Calculated properties

Q: What does AM05 give for Fe replacing Mo in Mo2NbTi (P4/mmm, no. 123) (1 in 16)?
A: The electronic DOS in a window of about ±0.4 eV centered on the Fermi energy is 1.120 states/eV per atom.

Q: What does optPBE-vdW give for AlIn3N3P (P3m1, no. 156)?
A: The electronic DOS in a window of about ±0.4 eV centered on the Fermi energy is 0.093 states/eV per atom.

Q: What does r²SCAN+D3(BJ) give for S3TeW2 (C2/m, no. 12)?
A: The calculated direct band gap is 1.487 eV.

Task: estimate the r2SCAN result for MAX-phase AlNTi2(10-10) (5.1 Å film).
Answer: γ_surf 2.47 J m-2

Q: What does r2SCAN give for a neutral missing Pt atom (next to 6 Al and 3 Hf) in AlHfPt (P31m, no. 157) (27-atom cell)?
A: The average outward displacement of the defect's nearest neighbors is -0.096 Å and the maximum change in position of a host atom is 0.336 Å.

Task: estimate the HSE06 result for the (110) surface plane of NiMoO4 (nickel molybdate) (Cmcm, no. 63) (4.7 Å film).
Answer: average nearest-neighbor distance 1.809 Å, film thickness (nucleus to nucleus) 2.319 Å and smallest interatomic separation 1.752 Å

Q: What does PBEsol give for a neutral missing S atom (site 2 of 2) in SrAl2S4 (strontium thioaluminate) (Cccm, no. 66) (28-atom cell)?
A: The calculated widest band gap in the vicinity of the Fermi level is 1.895 eV and the calculated electronic gap between occupied and empty levels is 1.895 eV.

Q: What does r²SCAN+SOC give for Ca2Ga4Ge3LaSiY (Cm, no. 8) (remark: doubtful: it includes the strain energy of another functional's geometry)?
A: The ΔHf is -0.66 eV/atom.

Task: estimate the HSE06 result for CaINSr(11-20) (R-3m, no. 166) (7.7 Å film).
Answer: calculated direct band gap 1.968 eV

Q: What does HSE06 give for C4VWZr2(11-20) (R3m, no. 160) (6.3 Å film)?
A: The workfunction is 3.55 eV.

Task: estimate the SevenNet-0 (machine-learned potential) result for Ti replacing Sc in CRh3Sc (Pm-3m, no. 221) (1 in 8).
Answer: ΔE_sub 1.22 eV

Q: What does HSE06 give for Zr replacing W in GeSi3TaW (P4mm, no. 99) (1 in 4)?
A: The ΔE_sub is -0.30 eV.

Task: estimate the LDA result for Sn replacing Bi (6-fold site) in Bi2MnTe4 (P-1, no. 2) (1 in 8) (remark: not the ground state).
Answer: total magnetization of the cell 19 μB and largest atomic spin magnetic moment 3.966 μB

Task: estimate the PBEsol result for a neutral missing Ge atom (4-fold site) in Ca2Ge2Pt (C2/m, no. 12) (30-atom cell, from the pure elements).
Answer: defect formation energy 1.96 eV

Task: estimate the optB86b-vdW result for Ca2GeO4 (calcium orthogermanate) (Fddd, no. 70).
Answer: reciprocal of the direction-averaged inverse hole effective mass 1.601 m_0

Q: What does PBEsol give for Ta replacing La in zircon-type lanthanum vanadate (1 in 6)?
A: The a-axis lattice constant is 7.388 Å, the lattice parameter c is 6.389 Å, the mean dopant-site bond length (CN = 8) is 2.226 Å and the relative variation of the volume per atom is -2.712 %.

Task: estimate the HSE06 result for CsGaHg2Te4(001) (I222, no. 23) (9.4 Å film).
Answer: average nearest-neighbor distance 2.809 Å, film thickness (nucleus to nucleus) 8.336 Å and smallest interatomic separation 2.639 Å

Q: What does rVV10 give for Ti2PS2 (R-3m)?
A: The volume per atom is 18.1 Å³/atom.

Q: What does r²SCAN+SOC give for Sn replacing Ge in Ge2Sc5Te2 (Cmce, no. 64) (1 in 8)?
A: The electronic DOS in a window of about ±0.4 eV centered on the Fermi energy is 0.792 states/eV per atom.

Task: estimate the r2SCAN result for Ag8In3(110) (C2/m, no. 12) (11.2 Å film).
Answer: workfunction 4.04 eV

Q: What does LDA give for AlGaSe4Sr(101) (P4/nbm, no. 125) (12.0 Å film)?
A: The electron affinity is 4.16 eV.

Task: estimate the r2SCAN result for N3Sc2Y(100) (P4/nmm, no. 129) (9.8 Å film).
Answer: γ_surf 2.44 J m-2

Q: What does PBEsol give for the (110) surface of In2Ge (Fm-3m) (4.8 Å film) (remark: doubtful)?
A: The electronic DOS in a window of about ±0.2 eV centered on the Fermi energy is 0.745 states/eV per atom.

Q: What does r2SCAN give for Pt substituting for Ge in β-Ge3N4 (P63/m) (1 in 12)?
A: The ΔE_sub is 5.22 eV.

Q: What does r²SCAN+D3(BJ) give for Rb replacing Cs in CsH4KPd (I-4m2, no. 119) (1 in 4)?
A: The ΔE_sub is -0.13 eV.

Q: What does r2SCAN give for Cu2SSe2Sn(110) (Cmc21, no. 36) (5.9 Å film)?
A: The γ_surf is 0.36 J m-2.

Q: What does r2SCAN give for Ge2In8SSb4Se (Amm2, no. 38)?
A: The volume per atom is 32.0 Å³/atom.

Task: estimate the HSE06 result for AgO8P3(110) (C2/m, no. 12) (12.3 Å film).
Answer: average nearest-neighbor distance 1.572 Å, film thickness (nucleus to nucleus) 11.48 Å and smallest interatomic separation 1.451 Å

Task: estimate the HSE06 result for BaPPd(100) (I41md, no. 109) (10.9 Å film) (remark: doubtful: it includes the strain energy of another functional's geometry).
Answer: γ_surf 0.81 J m-2

Q: What does PBEsol give for AgCuSe2SiTe2Zn (C2, no. 5)?
A: The ΔHf is -0.21 eV/atom.

Q: What does PBEsol give for Ag8Al7Sn (R-3m) (middle pair) (remark: doubtful)?
A: The pair interaction energy (negative = attractive) is -0.015 eV.

Q: What does PET-OMat-S (machine-learned potential) give for Co3IrRhRu2 (Pm, no. 6)?
A: The volume per atom is 12.9 Å³/atom.